First-principles data

Task: estimate the DFT-HSE06 result for a Ga dangling bond (backed by three N) with added OH near the interface of Al2O3 on Al0.25Ga0.75N(0001) (depth 0.8 Å in the Al$_{0.25}$Ga$_{0.75}$N, Ga-polar (0001) face against Al$_2$O$_3$, interface 1) (remark: one site in one model; shallow levels aren't counted; a lower structure may be missing; the passivant also bonds to other atoms).
Answer: charge state with the lowest formation energy at every Fermi level in the Al$_{0.25}$Ga$_{0.75}$N gap 0.00 e

Task: estimate the HISS result for an N dangling bond (backed by three Ga) with added H near the interface of Si3N4 on the polar faces of Al0.25Ga0.75N (depth 1.0 Å in the Al$_{0.25}$Ga$_{0.75}$N, N-polar (000-1) face against Si$_3$N$_4$, interface 2) (remark: one site in one model; shallow levels aren't counted; a lower structure may be missing).
Answer: charge state with the lowest formation energy at every Fermi level in the Al$_{0.25}$Ga$_{0.75}$N gap 0.00 e